Q: What does r2SCAN+U give for K3TiCl3F3 [Cmm2]?
A: The net magnetic moment μ is 0.0 Bohr magnetons per atom.

Task: estimate the r2SCAN+U result for TiFeO3 [Cc].
Answer: calculated density 4.70 g/cm³ and energy above the convex hull of competing phases 65 meV atom⁻¹
When TiFeO3 (ilmenite, R-3) is measured, the density is 4.79 g/cm³.